Simulation summary

Calculations on HfNbW2C4 [#65] (keeping the HfNbTi2C4 lattice) with DFT (r2SCAN) yield an average DOS within approximately ±0.2 eV of the Fermi level of 0.333 states/eV per atom.